{"compound": "Ca2TiO4", "space_group": "P4122", "method": "DFT (r2SCAN)", "bulk modulus [GPa]": 120}
{"compound": "intermetallic AuBi3", "space_group": "R-3m", "method": "r2SCAN+rVV10", "bulk modulus [GPa]": 68}
{"compound": "LaCrPO6", "space_group": "Cc", "method": "r2SCAN+U", "bulk modulus [GPa]": 173}
{"compound": "CuCo4InTe8", "space_group": "F-43m", "method": "DFT (r2SCAN)", "bulk modulus [GPa]": 72}